First-principles data

## Ti4SiN3(10-14) surface (R-3m, #166)
r²SCAN results
vacuum work function: 3.22 eV

## LuS2 (P4/nmm), (110) surface
r²SCAN+rVV10 results
vacuum work function: 4.18 eV